1. Li2CuVSe2S2 [P2]: HSE06 hybrid DFT calculated lowest direct bandgap 2.43 eV
2. MnB4 [P42/nmc]: r2SCAN meta-GGA maximum on-site magnetic moment 0.91 Bohr magnetons, saturation magnetic polarisation Js 0.33 T, abs((N_↑ − N_↓)/(N_↑ + N_↓)) at EF 95 %, energy change from FM to the most stable non-FM ordering 115 meV per magnetic atom
3. Al3GaN4 [Pm]: r2SCAN meta-GGA κL along a at room temperature (BTE, r2SCAN) 123.19 W/(m K), b-axis lattice thermal conductivity at room temperature from the Boltzmann transport equation with r2SCAN 174.74 W/(m K), lattice contribution to the c-axis thermal conductivity at room temperature from Boltzmann transport theory at the r2SCAN level 130.70 W/(m K), phonon MFP at 50% of cumulative κL at room temperature from the Boltzmann transport equation with r2SCAN 519.1 nm, r2SCAN-BTE orientationally averaged lattice thermal conductivity at room temperature in the isotopically pure limit 148.45 W/(m K), 4ph scattering rate Γ_4ph normalised by the total rate for heat-carrying modes at room temperature (BTE with r2SCAN force constants) 2.0 %
4. Zr15MgLi4N20 [Pm]: r2SCAN meta-GGA formation energy from the elements -1.77 eV/atom
5. (150)-oriented AuBa surface [Cmcm]: r2SCAN meta-GGA work function Φ 2.34 eV
6. (102)-oriented Rb4O surface [I4/mmm]: r²SCAN+rVV10 surface energy per unit area 0.16 J/m^2
7. Ga2Ir3S2 [R-3m]: r²SCAN+rVV10 formation energy from the elements -0.34 eV/atom
8. NbHoO3 [P21]: r²SCAN+U volume per atom 12.5 Å³ per atom
9. BeTi3B5 [Imma]: r2SCAN meta-GGA density ρ 4.27 g/cm^3, decomposition energy (negative if stable) 17 meV per atom, cohesive energy 6.38 eV/atom, DOS at the Fermi level 0.18 per eV per atom
10. MgBiBa2O6 [Fm-3m]: r2SCAN meta-GGA root-mean-square band velocity at EF 1.43 10⁵ m/s, ωp,a 1.52 eV, b-axis plasma frequency 1.52 eV, plasma frequency along the c axis 1.52 eV
11. Sn2In3Cd [P4/mmm]: r2SCAN meta-GGA root-mean-square band velocity at EF 12.46 10⁵ m/s, ωp,a 8.64 eV, b-axis plasma frequency 8.64 eV, plasma frequency along the c axis 7.52 eV
12. PbMo4Re2Se8 [P-1]: r²SCAN+rVV10 calculated lowest direct bandgap 0.97 eV